Computed values

When the reaction Si-O + HCl → Si-Cl + H-O of one molecule with one Si-O bond in SiOₓ glass (x = 1.75, simulated as Si40O70) (at one 1.65 Å bond picked for a low transition state, with the attacked Si bonded to 3 O and 1 Si, and the leaving O to 2 Si at an angle of 146° to the bond, at the transition state) is calculated with r2SCAN+rVV10 (remark: the glass is a bond-switching model), the d(Si–O) between the attacked and leaving atoms is 1.93 Å, the d(Si–Cl) between the attacked atom and the Cl from the molecule is 2.61 Å, the distance d(Cl–H) between the molecule's Cl and the H being transferred is 1.73 Å and the distance d(O–H) between the leaving and transferred atoms is 1.07 Å.
When the reaction Si-O + HBr → Si-Br + H-O of one molecule with one Si-O bond in amorphous-phase La2Si2O7 (final state for a typical Si–O bond (1.63 Å), Si coordinated by 4 O, leaving O coordinated by 1 Si and 2 La, angles to the bond 103° and 134°) is calculated with r2SCAN+rVV10 (remark: a learned potential made the glass; other bonds change too; the molecule splits at another bond first), the d(Si–O) between the attacked and leaving atoms is 4.33 Å, the d(Si–Br) between the attacked atom and the Br from the molecule is 2.31 Å, the distance d(Br–H) between the molecule's Br and the H being transferred is 2.23 Å and the distance d(O–H) between the leaving and transferred atoms is 0.97 Å.
We ran r2SCAN+rVV10 on the reaction Si-O + H2S → Si-SH + H-O of one molecule with one Si-O bond in organosilicate glass (SiCOH) with one methyl group to each Si (modelled as Si22C22O33H66) (at one 1.63 Å bond picked for a low transition state, with the attacked Si bonded to 3 O and 1 C, and the leaving O to 2 Si at an angle of 132° to the bond, in the product) (remark: the glass is a bond-switching model) and found that its d(Si–O) between the attacked and leaving atoms is 3.52 Å, its d(Si–S) between the attacked atom and the S from the molecule is 2.13 Å, its distance d(S–H) between the molecule's S and the H being transferred is 3.14 Å and its distance d(O–H) between the leaving and transferred atoms is 0.97 Å.